[GGA-PBEsol] trigonal Ge₃Si [P3m1, #156], +2.4% biaxial strain in the (0001) plane, other dimensions held (remark: without LO-TO splitting): highest-frequency Γ mode without LO–TO splitting = 377 cm^-1
[PET-OMat-S (machine-learned potential)] monoclinic V₂CrTa₃C₆ [C2/m, #12] (remark: without LO-TO splitting): highest-frequency Γ mode without LO–TO splitting = 680 cm^-1
[Stillinger-Weber (force field)] tetragonal CdHgTe₂ [P4̄m2, #115], +2% uniaxial strain along [100], other dimensions held (remark: without LO-TO splitting): highest-frequency Γ mode without LO–TO splitting = 190 cm^-1
[PET-OMAD-S+D3(BJ) (machine-learned potential)] Sc6YN7 [R-3m] (remark: without LO-TO splitting): highest-frequency Γ mode without LO–TO splitting = 667 cm^-1